First-principles data

When a free-standing 0.8 nm thick (100) film of copper dialuminide [I4/mcm, No. 140] (8 atomic layers, both faces Al-terminated and cut 1.09 Å above the next Al layer, with 3.5 Cl atoms/nm² adsorbed in an ordered layer on the top face) is calculated with PBEsol on rescaled r2SCAN geometries (remark: not checked against measurements), the adsorption energy per Cl atom (against ½ Cl2, negative if bound, without zero-point energy) is -2.26 eV.
We ran r2SCAN on a free-standing 0.87 nm thick (111) film of TiSi2 [Fddd] (with a the shortest axis and c the longest, 14 atomic layers, both faces Si-terminated and cut 0.28 Å above the next Si layer, with 4.4 Cl atoms/nm² adsorbed in an ordered layer on the top face) (remark: not checked against measurements; for the clean film: partly reconstructed from the ideal cut) and found that its adsorption energy per Cl atom (against ½ Cl2, negative if bound, without zero-point energy) is -2.00 eV.